We ran r2SCAN on the Zr-Fe-Ga compound Zr2Fe3Ga [P6_3/mmc] and found that its d ln μ/d ln V of the magnetic moment μ is 1.23 and its bulk modulus B is 134 GPa. When the yttrium chromium gallium germanide Y3CrGa3Ge2 [P-62m] is calculated with r2SCAN, the d ln μ/d ln V of the magnetic moment μ is 0.77 and the bulk modulus B is 82.1 GPa. When the Nd-Tl compound Nd5Tl3 [I4/mcm] is calculated with r2SCAN (remark: 4f moments left out), the d ln μ/d ln V of the magnetic moment μ is 5.19 and the bulk modulus B is 47.0 GPa. We ran r²SCAN+U on the iron rhodium oxide FeRhO4 [P2_1/c] and found that its d ln μ/d ln V of the magnetic moment μ is 0.88 and its bulk modulus B is 188 GPa. We ran r2SCAN on the yttrium cobalt germanide Y3Co2Ge4 [C2/m] and found that its d ln μ/d ln V of the magnetic moment μ is 1.92 and its bulk modulus B is 96.9 GPa. When CsMoP2O7 [P2_1/c] is calculated with r²SCAN+U, the d ln μ/d ln V of the magnetic moment μ is 0.02 and the bulk modulus B is 59.5 GPa. We ran r2SCAN on FeCoCuGe2 [Pmma] and found that its d ln μ/d ln V of the magnetic moment μ is 2.24 and its bulk modulus B is 130 GPa. We ran r²SCAN+U on the barium calcium iron oxide Ba2CaFeO6 [Fm-3m] and found that its d ln μ/d ln V of the magnetic moment μ is 0.26 and its bulk modulus B is 118 GPa. We ran r2SCAN on the holmium cobalt germanide HoCo6Ge6 [P6/mmm] (remark: 4f moments left out) and found that its d ln μ/d ln V of the magnetic moment μ is 8.53 and its bulk modulus B is 145 GPa. When the lanthanum yttrium manganese sulfide La2YMnS5 [Cmc2_1] is calculated with r2SCAN, the d ln μ/d ln V of the magnetic moment μ is 0.14 and the bulk modulus B is 70.7 GPa. When orthorhombic Mn2B is calculated with r2SCAN, the d ln μ/d ln V of the magnetic moment μ is 1.73 and the bulk modulus B is 222 GPa. We ran r2SCAN on hcp Sm (remark: 4f moments left out) and found that its d ln μ/d ln V of the magnetic moment μ is 1.46 and its bulk modulus B is 34.8 GPa. Measurements on Sm (rhombohedral, R-3m) find a bulk modulus of 37.8 GPa (300 K). When the cobalt gallium germanide CoGaGe [P4/nmm] is calculated with r2SCAN, the d ln μ/d ln V of the magnetic moment μ is 1.87 and the bulk modulus B is 129 GPa. We ran r2SCAN on Ta6MnFe5 [Immm] and found that its d ln μ/d ln V of the magnetic moment μ is 2.75 and its bulk modulus B is 219 GPa. When the tantalum niobium selenide Ta2NbSe4 [C2/m] is calculated with r2SCAN, the d ln μ/d ln V of the magnetic moment μ is 2.10 and the bulk modulus B is 92.6 GPa. We ran r2SCAN on Ca3NiPd2Pt6 [R-3m] and found that its d ln μ/d ln V of the magnetic moment μ is 7.64 and its bulk modulus B is 143 GPa.